* VCrO$_{2}$Br$_{2}$ in Pmm2: r2SCAN+U+rVV10 minimum Cr–O interatomic distance 1.97 Å, minimum V–O interatomic distance 1.98 Å, minimum Cr–Br interatomic distance 2.48 Å, minimum V–Br interatomic distance 2.52 Å
* KGdSe4 in P4/nbm: r2SCAN+rVV10 heat of formation -1.36 eV atom⁻¹
* Sn$_{4}$PdRh$_{2}$ in C2/m: DFT-r2SCAN elastic modulus c$_{44}$ 36.4 GPa, elastic modulus c$_{55}$ 48.5 GPa, elastic modulus c$_{66}$ 59.3 GPa, elastic modulus c$_{15}$ -15.7 GPa, elastic modulus c$_{25}$ -3.5 GPa, elastic modulus c$_{35}$ -2.4 GPa
* RuNiHf$_{2}$Sb$_{2}$ in I$\bar{4}$2d: DFT-r2SCAN main component V$_{zz}$ of the EFG tensor at Hf 9.15 ×10²¹ V/m², η of the EFG at Hf 0.85, magnitude of C$_{Q}$(Hf) 745 MHz, highest Hf NQR frequency 147 MHz, main component V$_{zz}$ of the EFG tensor at Ni -0.167 ×10²¹ V/m², η of the EFG at Ni 0.00
* Sm$_{3}$CeRb$_{3}$S$_{8}$ in R$\bar{3}$m: r2SCAN+rVV10 heat of formation -2.12 eV atom⁻¹
* ReEuBa$_{2}$O$_{6}$ in Fm$\bar{3}$m: DFT-r2SCAN Fermi-level DOS projected onto Ba 5d orbitals (per eV per Ba atom) 0.071, Fermi-level DOS projected onto Eu 5d orbitals (per eV per Eu atom) 0.11, Fermi-level DOS projected onto Eu 4f orbitals (per eV per Eu atom) 1.82, Fermi-level DOS projected onto Re 5d orbitals (per eV per Re atom) 1.40, Fermi-level DOS projected onto O 2p orbitals (per eV per O atom) 0.17
* Al$_{4}$Au$_{2}$CaSi in P4/nmm: DFT-r2SCAN mean imaginary dielectric constant ε₂ due to interband transitions at wavelengths of 800 to 2500 nm 32
* Nb$_{2}$ZrGe$_{2}$ in P4/mbm: DFT-r2SCAN real part of the relative permittivity at 633 nm 3.5, imaginary part of the dielectric constant at a wavelength of 633 nm 23